| crystal | symmetry | functional | remark | result |
|---|---|---|---|---|
| LaCu₂GeSi | I4mm, tetragonal | r2SCAN | - | mean imaginary part of the interband dielectric function from 800 to 2500 nm 18 |
| Cs₄LaU₃Se₈ | R3̄m, rhombohedral | r²SCAN+rVV10 | - | magnetization 0.19 T; spin polarization at EF 100 % |
| La₄RuAu₃ | Pm, monoclinic | r2SCAN | metallic, and in good metals electrons carry most of the heat | bulk modulus divided by modulus of rigidity 3.55; compressional wave velocity 3.09 km/s; transverse acoustic velocity 1.40 km/s; average sound velocity 1.57 km/s; Debye temp. 157 K; lower limit of lattice thermal conductivity 0.37 W/m-K |
| Cu₂HfBr₆ | R3̄, rhombohedral | r²SCAN+rVV10 | - | E_f -1.0 eV atom⁻¹ |